According to r²SCAN, Hf2MnSe4 (C2/m, monoclinic) (same cell size and shape as Hf2MnS4) has a computed band gap of 0.0 eV.

At the vdW-DF-C09 level, LiCdCl3 (Cmc21) (on the lattice of LiZnCl3) shows a computed smallest direct gap of 3.326 eV.